First-principles data

wurtzite AlN (space group P63mc), Mo on Al's site, charge -1, spin 2, about C1 symmetry, nucleus: Al with 4 N at 1.86 to 1.91 Å, 3.17 Å from the atom with the most spin
functional: r2SCAN on HSE06 geometries
remark: the isotropic part lacks core polarization
²⁷Al isotropic hyperfine coupling constant: 7.21 MHz
²⁷Al dipolar hyperfine coupling b (A∥ = a_iso + 2b): 0.51 MHz

alpha-Al2O3 (space group R-3c), S on O's site, charge +1, spin 1/2, about C2 symmetry, nucleus: Al with 6 O at 1.84 to 2.06 Å, 4.74 Å from the atom with the most spin, mean of 2 alike
functional: DD-PBE0 on HSE06 geometries
remark: this charge is never the stable one; the isotropic part lacks core polarization
²⁷Al isotropic hyperfine coupling constant: 1.98 MHz
²⁷Al dipolar hyperfine coupling b (A∥ = a_iso + 2b): 1.02 MHz